Computed values

InGa3Al2N6(10-10) slab (P31m), 9.6 Å film by r2SCAN+rVV10 → electron affinity 3.90 eV
CsBr2(110) slab (I4/mmm), 13.8 Å film by MS1 → electron affinity 3.09 eV
Na2BaSiSe4(100) slab (I-42m), 7.4 Å film by HSE12s → electron affinity 3.31 eV
In2GeTe6(100) slab (C2/c), 12.4 Å film by N12-SX → electron affinity 4.24 eV